Calculated properties

When a native Sr interstitial (Sr<sub>i</sub>) in SrSiN<sub>2</sub> [P2<sub>1</sub>/c] is calculated with r2SCAN with HSE06 band edges (remark: further charges may be stable), the (2+/1+) double donor level above the valence band is 3.08 eV, the (2+/1+) double donor level below the conduction band is 1.00 eV, the (1+/0) donor level above the valence band is 3.65 eV and the (1+/0) donor level below the conduction band is 0.43 eV.
When C on B's site next to O on N's site in BN [F-43m] is calculated with PBE0 (remark: C_B–O_N(-3) has rearranged away from the named sites; some electrons of C_B–O_N(-3) may be the host's own), the (1-/3-) transition level above the valence band is 6.14 eV.
When a Sn–Ga defect pair (Sn<sub>Ge</sub>–Ga<sub>Si</sub>) in zincblende Si<sub>0.5</sub>Ge<sub>0.5</sub> [F-43m] (ordered alloy structure) is calculated with HSE06 (remark: Sn_Ge(0) can rearrange into a lower defect), the E<sub>bind</sub> (positive if bound) for p-type limit, E<sub>F</sub> = E<sub>v</sub> is -0.09 eV, the E<sub>bind</sub> (positive if bound) for E<sub>F</sub> = E<sub>v</sub> + E<sub>g</sub>/2 is -0.09 eV, the E<sub>bind</sub> (positive if bound) for n-type limit, E<sub>F</sub> = E<sub>c</sub> is -0.09 eV and the E<sub>bind</sub> (positive if bound) for neutral defects is -0.09 eV.
When Pr on Dy's site in KDyS2 [R-3m] (in the growth that favours it most) is calculated with r2SCAN+rVV10 with HSE06 band edges, the formation energy (E<sub>F</sub> = E<sub>g</sub>/2) is 0.10 eV.
We ran PBE0 on a Li–Ga defect pair (Li<sub>Zn</sub>–Ga<sub>Zn</sub>) in ZnGaInO<sub>4</sub> [P2/m] (ordered alloy structure) and found that its E<sub>bind</sub> (positive if bound) for Ga<sub>Zn</sub><sup>1+</sup> + Li<sub>Zn</sub><sup>0</sup> ⇌ (Ga<sub>Zn</sub>-Li<sub>Zn</sub>)<sup>1+</sup> is 0.09 eV and its E<sub>bind</sub> (positive if bound) for Ga<sub>Zn</sub><sup>1+</sup> + Li<sub>Zn</sub><sup>1-</sup> ⇌ (Ga<sub>Zn</sub>-Li<sub>Zn</sub>)<sup>0</sup> is 0.45 eV.
When antisite Cu on the Sr sublattice (Cu<sub>Sr</sub>) in Cu<sub>2</sub>SrO<sub>2</sub> [I4<sub>1</sub>/amd] is calculated with r2SCAN with HSE06 band edges (remark: further charges may be stable), the zero-phonon transition energy for hole capture by the q = -3 defect is 2.99 eV, the Franck-Condon shift d<sub>FC</sub> for capture of a hole by a center of charge -3 is 0.60 eV, the ⟨ħω⟩ (h⁺ capture, initial q = -3) is 28 meV, the lower-bound Huang-Rhys factor for capture of a hole by the defect with charge -3 is 21.3, the classical hole capture barrier from the configuration coordinate diagram (initial charge -3) is 2.36 eV and the photoluminescence peak energy for radiative recombination of a valence-band hole with the defect in charge state -3 is 2.38 eV.
When a random solid solution of SrZr<sub>0.125</sub>Sn<sub>0.875</sub>O<sub>3</sub> [Pnma] is calculated with r²SCAN, the V/N is 13 Å^3/atom.
When P on C's site next to interstitial H in 4H-SiC [P63mc] is calculated with HSE06, the E<sub>bind</sub> (positive if bound) for p-type limit, E<sub>F</sub> = E<sub>v</sub> is -0.34 eV, the E<sub>bind</sub> (positive if bound) for E<sub>F</sub> = E<sub>v</sub> + E<sub>g</sub>/2 is 0.53 eV, the E<sub>bind</sub> (positive if bound) for n-type limit, E<sub>F</sub> = E<sub>c</sub> is 0.93 eV and the E<sub>bind</sub> (positive if bound) for neutral defects is 2.87 eV.
We ran HSE06 on the (100) face of Ti<sub>2</sub>BaO<sub>5</sub> [C2] (O termination above Ba, from the bulk band edges) and found that its ionization potential (IP) is 7.0 eV.